Calculated properties

According to r²SCAN, model 2 of an O vacancy with added 2 H near the a-SiO2/a-InGaZnO4 interface (distance from interface 2 into the amorphous InGaZnO4: 1.3 Å) (remark: one site in one model; a lower structure may be missing; the passivant doesn't stay bonded at the defect; an unsure charge correction; not checked against measurements) has a dissociation energy into 2 separate interstitial H atoms 5.0 Å into amorphous InGaZnO4 (positive if bound), Fermi level at the valence band maximum of amorphous InGaZnO4 of -0.08 eV and an interstitial-H binding energy (positive if bound) relative to 2 separate H_i 5.0 Å into amorphous InGaZnO4, Fermi energy at the a-InGaZnO4 gap center of -0.08 eV.